{"formula": "GaN", "case": "Cd–B complex (Cd_Ga–B_Ga), charge 0, spin 1/2, about C1 symmetry, nucleus: Cd with 4 N at 2.14 to 2.35 Å, part of the defect, 2.35 Å from the atom with the most spin", "xc": "DFT-HSE06", "net spin within the atom's Voronoi cell [electrons]": 0.038, "integrated s spin density inside the atomic PAW sphere [electrons]": -0.014, "net p-electron spin within the atom's projector augmented-wave sphere [electrons]": 0.022, "atomic d spin population ρd (PAW sphere) [electrons]": 0.032, "f-orbital spin population in the atom's PAW sphere [electrons]": 0.002}
{"formula": "beta-Si3N4", "sg": "P6_3/m, hexagonal", "case": "substitutional vanadium impurity at the Si site, charge -2, spin 3/2, about Cs symmetry, nucleus: V with 4 N at 1.98 to 2.00 Å, part of the defect and with the most spin", "xc": "DFT-HSE06", "remark": "not checked against measurements", "⁵¹V nuclear quadrupole coupling constant (NQCC) [MHz]": 8.45, "η_EFG": 0.86}
{"formula": "aqueous reduction reaction [WOF4(H2O)]⁻ + H⁺ + e⁻ ⟶ [WF4(OH)(H2O)]⁻", "xc": "ωB97M-V/SMD//B3LYP-D4 with no outer waters", "remark": "this method missed its lab check; the method's mean absolute error on like measurements is 0.49 V", "E° vs SHE [V]": -0.87}
{"formula": "pristine p(2×2)-reconstructed Si(100) with buckled dimers", "case": "F atom (bonded to Ta; F-Ta 1.88 Å; one of 3 alike) of intact adsorbed TaF5, surface coverage 0.85 nm⁻²", "xc": "PBEsol ΔSCF on r²SCAN+rVV10 geometries", "remark": "not checked against measurements; partly dissociated, with a bond stretched by over 18%; less sure, as electrons probably drifted into a level that the hole pulls down", "core-level F 1s binding-energy shift relative to F bonded to Ta in gaseous TaF5, a mean over 5 such atoms [eV]": -2.55}